Calculated properties

[r²SCAN+rVV10 with HSE06 band edges] film of P4/mmm MnAl(101) on C2/m Al2O3(100), coincidence cell 2 (remark: this method failed a lab check: a barrier's change between two metals on one substrate): electron barrier = 2.54 eV, hole barrier = 4.10 eV
[r²SCAN+rVV10 with HSE06 band edges] film of Pm-3m YZn(110) on I-42d CaGeN2(110), coincidence cell 3 (remark: this method failed a lab check: a barrier's change between two metals on one substrate): electron barrier = 2.24 eV, hole barrier = 1.77 eV
[r²SCAN+rVV10 with HSE06 band edges] P-3m1 TiSe2(0001) on R-3m LaSb5O12(10-11) (remark: this method failed a lab check: a barrier's change between two metals on one substrate): electron barrier = 3.30 eV, hole barrier = 1.40 eV
[r²SCAN+rVV10 with HSE06 band edges] film of Fm-3m Al(111) on I4/mcm KInTe2(100) (remark: this method failed a lab check: a barrier's change between two metals on one substrate): electron barrier = 0.150 eV, hole barrier = 1.46 eV
[r²SCAN with hybrid band edges] 4H-SiC–amorphous B0.7Si0.3O1.65 interface (remark: a learned potential made the glass; this method failed a lab check: barrier for electrons): electron barrier = 3.64 eV
[r²SCAN+rVV10 with HSE06 band edges] Fd-3m YNi2(111) on R-3c Cr2O3(0001) (remark: this method failed a lab check: a barrier's change between two metals on one substrate): electron barrier = 1.68 eV, hole barrier = 2.86 eV
[r²SCAN+rVV10 with HSE06 band edges] Cmcm TiSi2(010) on Pm-3m Ca3BiN(100) (remark: this method failed a lab check: a barrier's change between two metals on one substrate): electron barrier = 0.754 eV
[r²SCAN+rVV10 with HSE06 band edges] film of P63mc MoN(11-20) on I41/amd ZrSiO4(110) (remark: this method failed a lab check: a barrier's change between two metals on one substrate): electron barrier = 1.66 eV, hole barrier = 4.83 eV
[r²SCAN+rVV10 with HSE06 band edges] ZrC(100)/1L-MoSe2 contact (remark: this method failed a lab check: a barrier's change between two contacts, against spectra): electron barrier = 0.337 eV, hole barrier = 1.47 eV
[r²SCAN+rVV10 with HSE06 band edges] film of Fm-3m TiC(100) on F-43m CdSe(100) (remark: this method failed a lab check: a barrier's change between two metals on one substrate): electron barrier = 0.571 eV, hole barrier = 0.820 eV
[r²SCAN with HSE06 band edges] Ru2Si contact to GaAs(110) (remark: this method failed a lab check: a barrier's change between two contacts on one III–V crystal; this method failed a lab check: a barrier's change between two nitrides or other such compounds on Si or Ge): electron barrier = 0.542 eV, hole barrier = 0.683 eV
[r²SCAN+rVV10 with HSE06 band edges] film of P4/mmm PdHg(101) on Pna21 CdP2(110) (remark: this method failed a lab check: a barrier's change between two metals on one substrate): electron barrier = 1.11 eV, hole barrier = 1.01 eV
[r²SCAN+rVV10 with HSE06 band edges] film of P63/mmc MnAs(10-10) on Fd-3m C(100) (remark: this method failed a lab check: a barrier's change between two metals on one substrate): electron barrier = 4.34 eV, hole barrier = 0.962 eV
[r²SCAN+rVV10 with HSE06 band edges] Au(111)/ZrO2(101) (tetragonal zirconia structure) interface: electron barrier = 2.36 eV; vs experimental value: Au on ZrO2: Schottky barrier for electrons = 3.5 eV (ALD film on (100) Si, internal photoemission)
[r²SCAN+rVV10 with HSE06 band edges] film of I4/mmm TiAl3(101) on P63mc CdS(11-20) (remark: this method failed a lab check: a barrier's change between two metals on one substrate): electron barrier = -0.0378 eV, hole barrier = 2.23 eV
[r²SCAN+rVV10 with HSE06 band edges] film of I4/m Zr5Te4(100) on F-43m ThNiSn(110) (remark: this method failed a lab check: a barrier's change between two metals on one substrate): electron barrier = 0.00452 eV, hole barrier = 0.227 eV
[r²SCAN with hybrid band edges] GaN–amorphous Ta2O5 interface (remark: a learned potential made the glass; this method failed a lab check: barrier for electrons): electron barrier = 1.35 eV
[r²SCAN+rVV10 with HSE06 band edges] film of Fm-3m LaS(100) on I4/mmm Ca4Bi2O(001) (remark: this method failed a lab check: a barrier's change between two metals on one substrate): electron barrier = 0.130 eV, hole barrier = 0.793 eV
[r²SCAN+rVV10 with HSE06 band edges] film of P63/mmc Ti2AlN(0001) on I-42d ZnSiAs2(110), coincidence cell 2 (remark: this method failed a lab check: a barrier's change between two metals on one substrate): electron barrier = 0.829 eV, hole barrier = 0.865 eV
[r²SCAN+rVV10 with HSE06 band edges] film of Pm-3m TiIr3(111) on R-3 MgPSe3(0001) (remark: this method failed a lab check: a barrier's change between two metals on one substrate): electron barrier = 1.44 eV, hole barrier = 1.56 eV
[r²SCAN+rVV10 with HSE06 band edges] film of Fm-3m Au(110) on P4mm PbTiO3(100) (remark: this method failed a lab check: a barrier's change between two metals on one substrate): electron barrier = 1.23 eV, hole barrier = 1.63 eV
[r²SCAN+rVV10 with HSE06 band edges] Ag(111) on ZnO(10−10) (wurtzite structure): electron barrier = 0.382 eV; vs experimental value: Ag on ZnO: Schottky barrier for electrons = 0.92 eV ((11-20) face, as-grown surface, C-V)
[r²SCAN+rVV10 with HSE06 band edges] film of P63/mmc NbSe2(0001) on Cc Cu2SnS3(010) (remark: this method failed a lab check: a barrier's change between two metals on one substrate): electron barrier = 0.0535 eV, hole barrier = 0.549 eV
[r²SCAN+rVV10 with HSE06 band edges] Cu(111)/HfSiO4(100) (zircon structure) interface: electron barrier = 2.69 eV